Crystal  Symmetry  System  Method  Remark  Result
VWCN  P3m1  -0.8% uniaxial strain along [1-100]  DFT-LDA  -  DOS near E_F (about ±0.2 eV) 0.551 states/eV per atom
TiIr2Ge  Fm-3m  -  AM05  -  DOS near E_F (about ±0.2 eV) 1.673 states/eV per atom; mean carrier speed at the Fermi energy 2.043 10⁵ m/s
ZnRhTe  F-43m  -  DFT (r2SCAN)  -  DOS near E_F (about ±0.2 eV) 0.452 states/eV per atom; mean carrier speed at the Fermi energy 6.563 10⁵ m/s
Zr3CuAs  Cmcm  -  vdW-DF-C09  -  DOS near E_F (about ±0.2 eV) 0.854 states/eV per atom
Pt5Ni3  I-4m2  -  rev-vdW-DF2  -  DOS near E_F (about ±0.2 eV) 1.666 states/eV per atom; spin polarization ratio near the Fermi energy -37.09 %; maximum spin magnetic moment on a single atom 0.607 μB
UAl2  Fd-3m  -  PBEsol+SOC  -  DOS near E_F (about ±0.2 eV) 1.829 states/eV per atom; maximum spin magnetic moment on a single atom 1.696 μB; maximum absolute local orbital moment 1.549 μB
Ta2V2C3  R3m  -  SCAN+rVV10  -  DOS near E_F (about ±0.2 eV) 0.391 states/eV per atom
Nb3W7  C2/m  -  TM  -  DOS near E_F (about ±0.2 eV) 0.436 states/eV per atom
Ta4Ni3  P6/mmm  -  r2SCAN+rVV10  -  DOS near E_F (about ±0.2 eV) 0.832 states/eV per atom
Bi2RuFeO6  P4/mmm  -  MS2  doubtful: the run may have ended in a false, metastable or unconverged electronic or spin state  DOS near E_F (about ±0.2 eV) 0.543 states/eV per atom; spin polarization ratio near the Fermi energy -88.48 %; maximum spin magnetic moment on a single atom 1.106 μB
In4GaAs3Bi2  Imm2  -  DFT (r2SCAN)  -  DOS near E_F (about ±0.2 eV) 0.441 states/eV per atom
SrMg4Ag5  P4/mmm  -  DFT (r2SCAN)  doubtful  DOS near E_F (about ±0.2 eV) 0.405 states/eV per atom
AgCuSe6  C2/m  -  vdW-DF2  -  DOS near E_F (about ±0.2 eV) 0.357 states/eV per atom
NbPt3  I4/mmm  -  hybrid DFT (HSE06)  -  DOS near E_F (about ±0.2 eV) 0.332 states/eV per atom; mean carrier speed at the Fermi energy 6.525 10⁵ m/s
Sr2ZrIrO6  C2/m  -  DFT (PBEsol)  -  DOS near E_F (about ±0.2 eV) 0.498 states/eV per atom; Voigt–Reuss–Hill shear modulus 50.24 GPa; VRH-averaged elastic modulus E 137.8 GPa; maximum spin magnetic moment on a single atom 0.321 μB; Poisson's ratio (Hill) 0.372; polycrystalline longitudinal elastic wave velocity v_l 5.863 km s⁻¹
Mg2HfBiO6  R3  -2.4% biaxial strain in the (0001) plane  DFT-LDA  -  DOS near E_F (about ±0.2 eV) 0.474 states/eV per atom
NbTaCo3Ir  R3m  -  mBEEF  -  DOS near E_F (about ±0.2 eV) 0.869 states/eV per atom; spin polarization ratio near the Fermi energy -0.88 %; maximum spin magnetic moment on a single atom 1.434 μB
Pt2SnSi  P21/m  on the lattice of Pt2GaSi  DFT (PBEsol)  -  DOS near E_F (about ±0.2 eV) 0.286 states/eV per atom
Zn2Hg3SeTe4  Immm  -  vdW-DF2  -  DOS near E_F (about ±0.2 eV) 0.503 states/eV per atom
3R-TaS2  -  +1% biaxial strain in the (0001) plane, other dimensions held  DFT-LDA  -  DOS near E_F (about ±0.2 eV) 0.787 states/eV per atom; mean carrier speed at the Fermi energy 2.767 10⁵ m/s; E_strained − E_unstrained 3.268 meV per atom; mean biaxial stress (tension positive) 2.753 GPa
Ti3TaIn2C2  P3m1  -  DFT (PBEsol)  -  DOS near E_F (about ±0.2 eV) 0.362 states/eV per atom; Voigt–Reuss–Hill shear modulus 106.5 GPa; VRH-averaged elastic modulus E 259.2 GPa; elastic constant C11 306.9 GPa; elastic constant C12 75.32 GPa; elastic constant C13 85.01 GPa
AgInSn  C2/m  -1% uniaxial strain along [001]  DFT (PBEsol)  -  DOS near E_F (about ±0.2 eV) 0.449 states/eV per atom
In2NBi  P4/nmm  -  AM05  -  DOS near E_F (about ±0.2 eV) 0.423 states/eV per atom
ScTi2In3  Cmmm  on the lattice of ScZr2In3  DFT (PBEsol)  -  DOS near E_F (about ±0.2 eV) 1.116 states/eV per atom